First-principles data

crystal & symmetry & functional & average DOS within approximately ±0.2 eV of the Fermi level [states/eV per atom] \\
\hline
rhombohedral Pt2ZnSn4 & No. 166 & OFR2 & 0.353 \\
tetragonal Y2Cu2In & No. 127 & HSE06 & 0.631 \\